{"compound": "MgAgCu", "space_group": "Imma", "method": "PET-OMAD-S (machine-learned potential)", "shear modulus (Hill average) [GPa]": 35.79, "Young's modulus (Hill average) [GPa]": 94.56}